DFT results

crystal	case	functional	result
the gas-phase protolysis Ti(CH3)2Cp2 + HCOOH → Ti(HCOO)(CH3)Cp2 + CH4	-	ωB97X-D3(BJ)	Ti-O distance (new bond, first product) 1.94 Å; Mayer bond order between the newly bonded Ti and O atoms in the first product 0.78; Hirshfeld charge q(Ti) in the first product 0.38 e; H-C distance (new bond, second product) 1.10 Å; H-C Mayer BO (bond formed, product 2) 1.00
third transition state in the aqueous cleavage of the Ti-O bond of Ti(OH)3-OTi(OH)3 (a cluster model of TiO2) by oxalic acid	3 further explicit waters, etchant at 1 mol/L, a path on which the metal first binds the new group; at this point: Ti-O breaks	B3LYP-D4/C-PCM	Ti-O bond distance (bond to the leaving group) 2.571 Å; magnitude of the unstable-mode frequency 187 1/cm
the second transition state in the aqueous cleavage of the Ti-O bond of Ti(OH)2F-OTi(OH)3 (a cluster model of TiO2) by HF	3 further explicit waters, etchant at 1 mol/L, a path on which the metal first binds the new group; at this point: Ti-O breaks	B3LYP-D4/C-PCM	Ti-O bond distance (bond to the leaving group) 2.886 Å; magnitude of the unstable-mode frequency 52 1/cm
first saddle point along the reaction coordinate for Ti–O cleavage by HF2⁻ in water (TiO2 modeled as a Ti(OH)3-OTi(OH)3 cluster)	1 further explicit water, etchant at 1 mol/L, a path on which the metal first binds the new group; at this point: Ti-F forms	B3LYP-D4/C-PCM	Ti-O bond distance (bond to the leaving group) 1.801 Å; magnitude of the unstable-mode frequency 100 1/cm; forming Ti–F bond distance 2.651 Å; angle between the incoming and leaving groups at the reaction center 81 deg
IM2 (aqueous Ti–O cleavage by HF2⁻, Ti(OH)3-OTi(OH)3 cluster model of TiO2)	4 further explicit waters, etchant at 1 mol/L, a path on which the metal first binds the new group; at this point: with the bond whole and a new group other than water on the metal	B3LYP-D4/C-PCM	Ti-O bond distance (bond to the leaving group) 1.747 Å
transition state (TS) of the gas-phase silylation Ti(CH3CH(CH3)O)4 + SiH4 → Ti(CH3CH(CH3)O)3(SiH3) + CH3CH(CH3)OH	singlet reaction channel	ωB97X-D3(BJ)	breaking Ti–O bond length 2.01 Å; Ti-O Mayer bond order (breaking bond) 0.52; breaking H–Si bond length 1.94 Å; H-Si Mayer bond order (breaking bond) 0.39; forming Ti–Si bond length 3.01 Å; Mayer bond order between the bond-forming Ti and Si atoms 0.39
gas-phase protolysis TiCpCl3 + CH3OH → Ti(CH3O)Cl3 + CpH	-	ωB97X-D3(BJ)	Ti-O distance (new bond, first product) 1.71 Å; Mayer bond order between the newly bonded Ti and O atoms in the first product 1.16; Hirshfeld charge q(Ti) in the first product 0.48 e; H-C distance (new bond, second product) 1.11 Å; H-C Mayer BO (bond formed, product 2) 0.92
the first intermediate in the aqueous cleavage of the Ti-O bond of Ti(OH)3-OTi(OH)3 (a cluster model of TiO2) by HF2⁻	6 further explicit waters, etchant at 1 mol/L, a path on which the metal first binds the new group; at this point: with the bond whole and a new group other than water on the metal	B3LYP-D4/C-PCM	Ti-O bond distance (bond to the leaving group) 1.885 Å; d(Ti–F) of the new bond 1.869 Å; ∠(new bond, bond to LG) 98 deg